PBE gives the (100) face of O4 Sn1 Ti1 in I-4m2, No. 119 (film 7.8 angstroms in thickness) a mean distance to the nearest neighbour of 1.929 Å, a distance between the film's outermost nuclei of 6.549 Å and a shortest distance between two atoms of 1.780 Å.
PBEsol+D3(BJ) gives CdZnCl4 in C2/m a mean electron effective mass of 0.34 m_e.
PBE gives a sheet of Cr2ICl2Br3 an electron affinity of 4.76 eV.
HSE06@PBE gives a freestanding sheet of alpha-PbO in P4/nmm, No. 129 (thickness of 4 layers) an electron affinity of 2.48 eV.
PBEsol predicts that In incorporated on the Ge sublattice (site 4 of 4) in Ge1 Pt2 Si1 in Pm, No. 6 (1-in-8 replacement) has a substitution energy of 0.03 eV.
LDA gives Li incorporated on the Mg sublattice in Mg2 O3 Zn1 in I4/mmm, No. 139 (doped with 25% lithium and biaxially strained by +1.6% in the (001) plane) (remark: doubtful) a net spin moment of the cell of 0.130 μB and a largest spin moment on one atom of 0.019 μB.
PBEsol gives Al1 As2 In3 P2 in Fmm2, No. 42 a mean electron effective mass of 0.05 m_e.
r2SCAN gives Nb1 P2 Ta1 in Pc, No. 7 a volume of 15.8 Å³/atom.
MS2 predicts that S incorporated on the As sublattice (site 2 of 2) in As2 In3 N1 in P3m1, No. 156 (x_S = 12.5%) has a density of states within about 0.4 eV of the Fermi level of 0.100 states/eV per atom.
HSE06@PBE predicts that the (10-10) face of Al1 In1 O3 in P6<sub>3</sub>/mmc, No. 194 (film 11.4 angstroms in thickness) has a calculated smallest direct gap of 3.031 eV.
r2SCAN gives Ga3AlN2As2 in Cmm2 (remark: doubtful: it includes the strain energy of another functional's geometry) a formation energy of -0.35 eV/atom.
MS2 gives Se incorporated on the As sublattice in As2 C1 Ca2 Y2 in P-6m2, No. 187 (x_Se = 12.5%) (remark: doubtful) a density of states within about 0.4 eV of the Fermi level of 0.191 states/eV per atom.